A Ge substitutional on Al (Ge_Al) (site 1 of 3) in TaRh₄Al₅ (space group No. 123) (substitution level 1/20) was studied in r2SCAN+rVV10, where its DOS near EF (about ±0.4 eV) equals 0.341 states/eV per atom.